DFT results

Within HSE06 ΔSCF on r²SCAN+rVV10 geometries, a surface Hf atom (bonded to 6 O, and to N of the adsorbate; 1.8 Å below the adsorbate-free surface's top heavy atom) beside intact adsorbed trisilylamine on monoclinic HfO₂(-111) hydroxylated to 2.3 bridged and 2.3 terminal OH groups/nm² (coverage 0.76 per nm²) (remark: its lab check passed, but had no case like this; its calibration, in a metal, may not carry over; less sure for a transition metal in a compound) is found to have a Hf 4f7/2 core-electron binding energy (CEBE) from the adsorbate-free substrate's vacuum level on a scale anchored to one measured line of 21.32 eV.
Within HSE06 ΔSCF on r²SCAN+rVV10 geometries, a Hf atom (bonded to 4 N, and to O of the surface) of intact adsorbed Hf(NEtMe)4 on dried amorphous SiO2, with strained, exposed Si and 1.4 free OH per nm² (coverage 0.69 per nm²) (remark: its lab check passed, but had no case like this; one small patch, and a learned potential made the glass; the surface is metastable, as it has a lower form; its calibration, in a metal, may not carry over; at best metastable, as a reacted form is lower; less sure for a transition metal in a compound) is found to have a Hf 4f7/2 core-electron binding energy (CEBE) from the adsorbate-free substrate's vacuum level on a scale anchored to one measured line of 21.62 eV.